[DFT-PBE] orthorhombic CoWP (Pnma), biaxially strained by +0.5% in the (001) plane: elastic strain energy = 0.850 meV atom⁻¹, half-trace of the in-plane stress tensor (compression negative) = 2.229 GPa
[PET-MAD-S 1.6+D3(BJ) (machine-learned potential)] trigonal ordered MoS₀.₂₅Se₁.₇₅ (P3m1), biaxially strained by +2% in the (0001) plane: elastic strain energy = 9.334 meV atom⁻¹, half-trace of the in-plane stress tensor (compression negative) = 3.567 GPa
[PET-OMAD-S (machine-learned potential)] W7Mo (C2/m), +2.4% biaxial strain in the (001) plane: elastic strain energy = 24.47 meV atom⁻¹, half-trace of the in-plane stress tensor (compression negative) = 10.27 GPa
[PET-OMat-S (machine-learned potential)] Bi2RuFeO6 (R3), -2% biaxial strain in the (0001) plane: elastic strain energy = 7.162 meV atom⁻¹, half-trace of the in-plane stress tensor (compression negative) = -4.323 GPa
[DFT-PBEsol] cubic RbKPtI₆ (F-43m), +0.75% uniaxial strain parallel to [111]: elastic strain energy = 0.121 meV atom⁻¹, tension-positive uniaxial stress = 0.142 GPa
[MACE-MPA-0 (machine-learned potential)] trigonal HfTiSn₂O₈ (P3m1), +0.5% uniaxial strain parallel to [0001]: elastic strain energy = 0.124 meV atom⁻¹, tension-positive uniaxial stress = 0.275 GPa
[MACE-MPA-0+D3(BJ) (machine-learned potential)] monoclinic ordered Ga₁.₅Al₀.₅O₃ (Cm), -1.5% biaxial strain parallel to (010), zero out-of-plane strain: elastic strain energy = 6.147 meV atom⁻¹, half-trace of the in-plane stress tensor (compression negative) = -6.571 GPa
[DFT (LDA)] monoclinic NbBr₄ (C2/m), biaxially strained by +1.5% in the (100) plane: elastic strain energy = 1.998 meV atom⁻¹, half-trace of the in-plane stress tensor (compression negative) = 0.798 GPa
[DFT-PBEsol] rhombohedral AgCoO₂ (R-3m), +1.5% uniaxial strain parallel to [0001]: elastic strain energy = 2.161 meV atom⁻¹, tension-positive uniaxial stress = 4.251 GPa
[MACE-MPA-0 (machine-learned potential)] hexagonal CoAg (P-6m2), ε = -3% along [11-20], all other strain components zero: elastic strain energy = 11.19 meV atom⁻¹, tension-positive uniaxial stress = -8.632 GPa
[DFT-PBEsol] tetragonal Ba₂Zr₆BCl₁₇ (I4/m), biaxially strained by +2.4% in the (110) plane: elastic strain energy = 3.321 meV atom⁻¹, half-trace of the in-plane stress tensor (compression negative) = 1.088 GPa
[PET-OMat-S (machine-learned potential)] monoclinic Sc₂InAlN₄ (C2/m), +1.6% uniaxial strain parallel to [100]: elastic strain energy = 2.870 meV atom⁻¹, tension-positive uniaxial stress = 5.083 GPa
[Tersoff (force field)] 4H-SiC (P6₃mc), biaxially strained by -1.2% in the (0001) plane: elastic strain energy = 5.669 meV atom⁻¹, half-trace of the in-plane stress tensor (compression negative) = -7.677 GPa
[DFT-PBEsol] monoclinic PtNi₃GeSi₃ (Pm), ε = +3% along [100], all other strain components zero (remark: doubtful): elastic strain energy = 9.678 meV atom⁻¹
[PET-MAD-S 1.6 (machine-learned potential)] orthorhombic ordered Ta₀.₂₅Nb₀.₇₅N (Pmm2), -1.5% biaxial strain parallel to (001), zero out-of-plane strain: elastic strain energy = 9.315 meV atom⁻¹, half-trace of the in-plane stress tensor (compression negative) = -9.809 GPa
[MACE-MPA-0+D3(BJ) (machine-learned potential)] tetragonal Zn₂SiO₄ (I-42d), under +6.75% shear between [110] and [001]: elastic strain energy = 10.61 meV atom⁻¹, shearing stress = 4.329 GPa